We ran DD-PBE0 on HSE06 geometries on Cu on Ge's site in rutile GeO2 in P42/mnm (charge +1, spin 2, about C2v symmetry, nucleus: Cu with 6 O at 1.90 to 1.98 Å, part of the defect and with the most spin) (remark: transition-metal guests' couplings missed their lab check; the orbital term is left out, and may be large) and found that its ⁶³Cu anisotropic hyperfine constant b (A∥ = a + 2b) is -8.30 MHz.